Simulation summary

DFT (r2SCAN) gives Al4Cr31Rh5 (P4/mmm) a net magnetization of 0.08 μ_B/atom.
DFT (r2SCAN) predicts that GaO32Ti15 (C2) has a computed VBM–CBM gap of 0.00 eV.
DFT (r2SCAN) predicts that Y4Ir5 (P63/mmc) has a crystallographic density Dx of 11.49 g/cm^3, a decomposition energy (negative if stable) of 184 meV atom⁻¹, an E_coh per atom of 6.47 eV/atom and a DOS at the Fermi level of 0.64 per eV per atom.
PET-MAD corrected by r2SCAN, by classical dynamics gives Cu27Se16 (Pmm2) (element: Cu, temperature: 600, vacancies: 0) (remark: from simulated cells that differ widely) a base-10 logarithm of the tracer self-diffusion coefficient of copper at 600 K with no defects introduced (value or upper bound) of -4.99 log₁₀ of cm²/s and an activation energy for Cu diffusion in the perfect crystal from MD with a DFT-corrected potential of 0.20 eV.
DFT (r2SCAN) gives C2O2Ti3 (R-3m) a heat of formation of -1.88 eV/atom.
DD-r2SCANH with spin-orbit coupling predicts that AgCs2Te4V (Fddd) has a computed VBM–CBM gap of 1.28 eV.
DFT (r2SCAN) gives LuScAs2 (R-3m) a shear modulus G of 62 GPa and a Young's modulus (Y) of 151 GPa.
DFT (r2SCAN) gives the (0001) facet of Hg2N7Nb8 (P-3m1) a WF of 4.81 eV.
DFT (r2SCAN) predicts that Al2GeMgO6 (R3) has a crystallographic density Dx of 4.55 g/cm^3, a decomposition energy (negative if stable) of 35 meV atom⁻¹ and an E_coh per atom of 5.78 eV/atom.
r2SCAN+U gives BCa6H3Mn8Na2O45Si15 (P1) a volume per atom of 11.5 Å3/atom.
the study of adsorption in HSE06 (starting from r2SCAN's structures) predicts that the (001) facet of BaGa2O6Zr (P-1) has a fluorine adsorption energy calculated with the HSE06 hybrid functional of 2.35 eV.
r2SCAN+rVV10 predicts that the (121) facet of Ag13Cu4I15Te3 (Pmm2) (remark: perhaps lowered by a distortion) has a surface energy per unit area of 0.20 J m-2.